HSE06 gives Ta substituting for Ti (Ta$_\text{Ti}$) in C11b Ti$_{2}$Pd (1 out of 18) a density of states within about 0.4 eV of the Fermi energy of 0.504 states/eV per atom.
GGA-PBEsol gives CoCu in R-3m, no. 166 a formation energy from the elements of 0.06 eV per atom.
r²SCAN+D4 predicts that a neutral In vacancy defect (Vac$_\text{In}$) (site 2 of 3) in ordered In$_{0.5}$Al$_{0.5}$N in Cm, no. 8 (32-site supercell) has a net μ$_{spin}$ per cell of 3 Bohr magnetons and a maximum atom-resolved spin moment of 0.641 Bohr magnetons.
r²SCAN gives the MgCdZn$_{4}$O$_{6}$(100) surface in C2/m, no. 12 (thickness t = 13.0 Å) a CBM depth below vacuum of 4.26 eV.
LDA gives the SnSi$_{3}$CGe$_{3}$(010) surface in Amm2, no. 38 (thickness t = 20.6 Å) a calculated energy band gap of 0.00 eV.
r²SCAN+SOC gives a neutral N interstitial (N$_\text{i}$) in PdAu$_{3}$Al in C2/m, no. 12 (vs. pure elements, 30 atoms/cell) a ΔE$_{f}$ of 1.65 eV.
r²SCAN+D3(BJ) gives a neutral C vacancy defect (Vac$_\text{C}$) (3-fold site) in CaC$_{4}$O$_{4}$ in I4$_{1}$/amd, no. 141 (vs. pure elements, 36 atoms/cell) a ΔE$_{f}$ of 1.31 eV.
r²SCAN+rVV10 predicts that a two-dimensional crystal of NbMn$_{2}$S$_{6}$ has a density of states within about 0.4 eV of the Fermi energy of 0.339 states/eV per atom, a spin polarization near the Fermi level of -41.76 % and a maximum atom-resolved spin moment of 2.870 Bohr magnetons.
HSE12s gives the CrFeSb$_{4}$(110) surface in P2/m, no. 10 (thickness t = 11.1 Å) (remark: doubtful: it includes the strain energy of another functional's geometry) a γ$_{surf}$ of -0.04 J/m².
AM05 predicts that Hg substituting for Ag (Hg$_\text{Ag}$) in AgAlS$_{2}$ in P3m1, no. 156 (1 out of 9) (remark: doubtful: it includes the strain energy of another functional's geometry) has an energy of substitution of 0.81 eV.
r²SCAN gives a neutral Rh-on-Au antisite in NbRhAu in I4mm (27-atom cell, from the pure elements) a ΔE$_{f}$ of -0.29 eV.
r²SCAN+D3(BJ) predicts that Al substituting for In (4-fold site) in In2Te3 in P1 (1 in 14) has an average of the 4 shortest interatomic distances from the doping site of 2.654 Å and a relative change in volume per atom of -0.689 %.
HSE06 gives the (010) surface of CsAu2P in Cmcm (14.4 Å film) a calculated energy band gap of 1.67 eV.
LDA gives the RbO$_{2}$F$_{2}$(100) surface in C2/m, no. 12 (thickness t = 6.7 Å) a density of states within about 0.2 eV of the Fermi energy of 0.238 states/eV per atom.
HSE12 gives the Ta$_{2}$NiGe(100) surface in P2$_{1}$/m, no. 11 (thickness t = 9.6 Å) a work function Φ of 3.62 eV.
HSE06 gives NiAu$_{2}$Zn in P4/mmm, no. 123 (remark: doubtful) a density of states within about 0.4 eV of the Fermi energy of 0.230 states/eV per atom.